First-principles data

We ran r2SCAN on an In atom (bonded to 5 O; 3.36 Å from the defect) at interstitial H (charge +1; as a hydroxyl; nearest metals In at 2.6 Å, In at 2.6 Å, In at 2.9 Å, In at 3.4 Å and In at 3.5 Å) in amorphous InZnO_x (In/Zn = 2/1) (remark: not checked against measurements; a learned potential made the glass; without the cell's charged background, about 0.2 eV higher per unit of positive charge; with the core hole its sign may differ) and found that its initial-state ΔBE(In 1s) vs. the In mean in the defect-free film is 0.17 eV and its initial-state In 1s core-level binding energy shift relative to the same atom in the defect-free structure is 0.04 eV.

We ran r2SCAN on an In atom (bonded to 6 O; 4.00 Å from the defect) at an O vacancy holding two H (charge +2; as one H on metal and a hydroxyl; the missing O was bonded to 2 Ga and 1 Zn; nearest metals Ga at 1.8 Å, Ga at 1.9 Å, Zn at 2.6 Å, Ga at 2.9 Å and Ga at 3.7 Å) in a-In–Ga–Zn–O with cation ratio In:Ga:Zn = 1:4:1 (remark: not checked against measurements; a learned potential made the glass; without the cell's charged background, about 0.2 eV higher per unit of positive charge; with the core hole its sign may differ) and found that its initial-state ΔBE(In 1s) vs. the In mean in the defect-free film is 0.76 eV and its initial-state In 1s core-level binding energy shift relative to the same atom in the defect-free structure is 0.43 eV.

We ran r2SCAN on an In atom (bonded to 4 O; 2.99 Å from the defect) at interstitial H (charge -1; as H on metal; nearest metals Zn at 1.6 Å, Ga at 2.9 Å, In at 3.0 Å, Zn at 3.0 Å and In at 3.5 Å) in a-In–Ga–Zn–O with cation ratio In:Ga:Zn = 2:1:2 (remark: not checked against measurements; a learned potential made the glass; usually not the lowest form at this charge; without the cell's charged background, about 0.2 eV higher per unit of positive charge; with the core hole its sign may differ) and found that its initial-state ΔBE(In 1s) vs. the In mean in the defect-free film is 0.28 eV and its initial-state In 1s core-level binding energy shift relative to the same atom in the defect-free structure is -0.13 eV.

We ran r2SCAN on an In atom (bonded to 6 O; 3.63 Å from the defect) at an O vacancy holding two H (charge 0; as two H on metals; the missing O was bonded to 1 In, 1 Ga and 1 Zn; nearest metals Ga at 1.7 Å, Zn at 2.0 Å, In at 2.6 Å, Zn at 3.0 Å and In at 3.6 Å) in amorphous InGaZnO4 of low density (5.24 g/cm³) (remark: not checked against measurements; a learned potential made the glass; includes a lasting rearrangement of the glass; with the core hole its sign may differ) and found that its initial-state ΔBE(In 1s) vs. the In mean in the defect-free film is -0.01 eV and its initial-state In 1s core-level binding energy shift relative to the same atom in the defect-free structure is 0.21 eV.